Calculated properties

formula & symmetry & system & functional & remark & result \\
\hline
GaAl$_{2}$PAs$_{2}$ & No. 156 & - & HSE06@PBE & - & calculated smallest valence-to-conduction band gap at the same k-point 2.178 eV \\
hexagonal LiZnSb & P63mc & (10-10) surface, 7.7 Å film & PBE & - & E$_{vac}$ − E$_{VBM}$ 4.03 eV \\
RbAu4In6 & P-6m2 & neutral In vacancy (11-fold site), 33-atom cell & optB88-vdW & doubtful & DOS within ~0.4 eV of E$_{F}$ 0.354 states/eV per atom \\
HfTa2TiO8 & Cmm2 & - & PBE & - & magnetic moment 0.16 Bohr magnetons per atom \\
rhombohedral Bi2Se3 & R-3m & sheet, 2 layers & PBE+D3 & - & E$_{vac}$ − E$_{VBM}$ 5.58 eV \\
Sc2InAlN4 & Pmmm & - & PBEsol0 & - & calculated bandgap energy 2.63 eV \\
CoFe2 & Cmmm & (010) surface, 5.9 Å film & MEAM (force field) & - & surface formation energy 2.39 J/m^2 \\
NbNiSi & No. 216 & manganese substituting for niobium (Mn$_{\mathrm{Nb}}$), on 1 of 8 sublattice sites & PBEsol & - & total spin moment per cell 5.167 Bohr magnetons; largest local magnetic moment (spin contribution) 3.584 Bohr magnetons \\
LaAc & No. 123 & - & PET-OMat-S (machine-learned potential) & - & polycrystalline shear modulus in the Voigt-Reuss-Hill approximation 9.98 GPa; VRH-averaged elastic modulus E 26.19 GPa; Poisson's ratio ν$_{H}$ in the Hill approximation 0.312; longitudinal wave speed c$_{L}$ in a polycrystal 2.220 km/s; transverse elastic wave velocity in the polycrystal 1.159 km/s; elastic Debye temperature θ$_{D}$ 112.0 K \\
Fe$_{5}$Co$_{2}$ & No. 12 & - & PBEsol & - & calculated bandgap energy 0.00 eV \\
PdNiSi$_{2}$ (100) & No. 31 & film thickness 8.5 Å & PBEsol & - & workfunction 4.80 eV \\
CoFe (100) & No. 65 & film thickness 4.2 Å & PBEsol & - & workfunction 4.06 eV \\
HfSnS$_{4}$ & No. 74 & chromium substituting for tin (Cr$_{\mathrm{Sn}}$), on 1 of 4 sublattice sites & PBEsol & - & total spin moment per cell 2.071 Bohr magnetons; largest local magnetic moment (spin contribution) 2.191 Bohr magnetons \\
WMoS$_{3}$Se & No. 8 & - & PET-MAD-S 1.6 (machine-learned potential) & doubtful: it includes the strain energy of another functional's geometry & heat of formation -0.88 eV atom⁻¹ \\
WS$_{2}$ (tungsten disulphide) & - & vanadium substituting for tungsten in a sheet, 8.33% V doping & PBEsol & - & workfunction 5.75 eV \\
HfTiSi4 & F222 & - & PET-MAD-S 1.6 (machine-learned potential) & - & incompressibility 134 GPa \\
CoCrS$_{2}$Br$_{2}$ & No. 25 & - & rev-vdW-DF2 & - & largest local magnetic moment (spin contribution) 2.763 Bohr magnetons \\
Ta2NbSi6 & C222 & neutral Si-on-Ta antisite, 36-atom cell & PBEsol & - & DOS within ~0.4 eV of E$_{F}$ 0.324 states/eV per atom \\
NbWO$_{4}$ & No. 65 & - & PET-MAD-S 1.6 (machine-learned potential) & - & volume per atom 11.4 Å^3/atom \\
Mo$_{3}$NbS$_{8}$ & No. 187 & phosphorus substituting for sulfur (P$_{\mathrm{S}}$) (site 4 of 4), 4.17% P doping & optB88-vdW & doubtful & DOS within ~0.4 eV of E$_{F}$ 0.269 states/eV per atom \\
TaNbCN & No. 156 & - & PBEsol & - & unit-cell edge length a 3.010 Å; lattice parameter c 5.445 Å \\
NbWSe$_{2}$S$_{2}$ & No. 156 & neutral niobium vacancy (V$_{\mathrm{Nb}}$), 24-atom supercell, referenced to the pure elements & PBE+D3(BJ) & - & E$_{f}$ 4.69 eV \\
Co (cobalt) & No. 225 & (110) slab, film thickness 6.1 Å & PBEsol & - & DOS within ~0.2 eV of E$_{F}$ 1.185 states/eV per atom; spin polarisation near the Fermi level -74.99 %; largest local magnetic moment (spin contribution) 1.894 Bohr magnetons \\
ordered Al$_{0.75}$In$_{0.25}$N & No. 215 & - & PBE & - & mass density 4.416 g cm⁻³; average nearest-neighbor distance 1.953 Å; unit-cell edge length a 4.558 Å; mean In–neighbor distance (4 nearest neighbors) 2.129 Å; mean Al–neighbor distance (4 nearest neighbors) 1.927 Å \\